DFT results

We ran v2-sregTM on tetragonal BaSr2Mg [P4mm] and found that its density of states within about 0.4 eV of the Fermi level is 1.239 states/eV per atom.
We ran r²SCAN on monoclinic Ti2Nb3MoSi2 [C2] and found that its density of states within about 0.4 eV of the Fermi level is 1.063 states/eV per atom and its energy of mixing from Nb5MoSi2 and Ti5MoSi2 in the P-4m2 structure is 9.683 meV/atom.
We ran GGA-PBEsol on neutral Zr(Pd) (next to 8 Pd and 4 Zr) in tetragonal ZrPd6Bi [P4/mmm] (32-atom cell) and found that its density of states within about 0.4 eV of the Fermi level is 0.571 states/eV per atom.
We ran GFN1-xTB (tight binding) on neutral C(i) in rhombohedral ordered Ge0.5Si3.5C [R3m] (30-atom cell) and found that its density of states within about 0.4 eV of the Fermi level is 0.172 states/eV per atom.
When neutral N(i) in monoclinic Ca2HfTaN4 [P2/m] (32-atom cell) is calculated with r²SCAN, the density of states within about 0.4 eV of the Fermi level is 0.193 states/eV per atom.
We ran MS-PBEl on neutral V(La) (next to 5 P and 1 Sb) in monoclinic ordered LaP0.8Sb0.2 [C2/m] (30-atom cell) and found that its density of states within about 0.4 eV of the Fermi level is 0.468 states/eV per atom.
We ran r2SCAN+SOC on In(Ga) in rhombohedral Nb2GaC [R-3m] (1 in 7) and found that its density of states within about 0.4 eV of the Fermi level is 0.460 states/eV per atom.
When cubic Ir4Cu3O12 [Im-3] is calculated with SG4, the density of states within about 0.4 eV of the Fermi level is 0.791 states/eV per atom.